Simulation summary

TaPd2 (space group I4/mmm), (001) surface / r2SCAN / WF 5.08 eV
TiPd2Zn(111) (space group Fm-3m) / r2SCAN / WF 4.65 eV
InTe3(102) (space group P4/nmm) / r²SCAN+rVV10 / WF 5.28 eV
L12 LaSn3(110) (space group Pm-3m) / r2SCAN / WF 3.85 eV
Na8Ta9N18(100) (space group C2/m) / r2SCAN / WF 4.30 eV
NaYPt6Ag2B2(0001) (space group P6/mmm) / r2SCAN / WF 3.50 eV
Zr4NbGe3 (space group I4/mcm), (211) surface / r2SCAN / WF 3.21 eV
LaScHf2N4(0001) (space group R-3m) / r2SCAN / WF 3.11 eV
Ni3Al2Si2(11-20) (space group R-3m), spin-paired calculation / r2SCAN / WF 4.82 eV
SrRhO3 (space group Pnma), (100) surface / r2SCAN / WF 5.17 eV
Ta2CN(001) (space group I4_1/amd) / r2SCAN / WF 3.42 eV
CrSi2-type HfSn2(11-21) / r2SCAN / WF 4.18 eV